Calculated properties

Crystal & System & Theory & Remark & C_Q(¹¹⁵In) [MHz] \\
\hline
amorphous InGaZnO$_{4}$ cooled from the melt at 270 K/ps & In atom (bonded to 6 O at 2.06 to 2.35 Å), defect-free quenched configuration #2 & LAK on r2SCAN geometries & such values missed their lab check, which had only other elements; a learned potential made the glass & -237 \\